[r²SCAN] Cl substituting for Si at the coincidence interface of C54 TiSi2(001) with Ti-terminated TiN(111), most stable site, one solute atom per 1.38 nm², matched at 7:19 surface cells, rotated by 4.2°, TiN strained by -3.1% and -3.6%, with a the shortest axis and c the longest (remark: an idealized interface, with no sites tried inside the TiN; may not be fully relaxed; the host has moments that may be an artifact; the interface was relaxed in a higher electronic state): nearest Ti neighbor distance of the Cl solute = 2.39 angstrom, nearest Si neighbor distance of the Cl solute = 2.72 angstrom, Bader charge of the Cl solute = -0.92 e, local magnetic moment of the Cl solute from Hirshfeld analysis = 0.00 μB, Cl solute Voronoi volume = 14.8 Å³